Computed values

At the one-shot HSE06 on r2SCAN+rVV10 orbitals and geometries level, a vacuum-separated HfO$_2$ (110) slab containing 8 cation layers and constructed from the monoclinic structure (space group P21/c) (with 1 NH3 taken up on each face per 38 Å² cell) (remark: not checked against measurements; the lowest empty level may be a vacuum state; sensitive to the arrangement of H; the k-mesh can miss a band edge) shows an electron affinity (mean of both faces) of 0.59 eV and a calculated band gap (counting any surface states) of 5.0 eV.
According to r2SCAN+rVV10, a vacuum-separated ZrO$_2$ (010) slab containing 6 cation layers and constructed from the monoclinic structure (space group P21/c) (at +3% biaxial strain, bare) (remark: not checked against measurements; the k-mesh can miss a band edge) has an electron affinity (from the bulk band edge, mean of both faces) of 3.75 eV.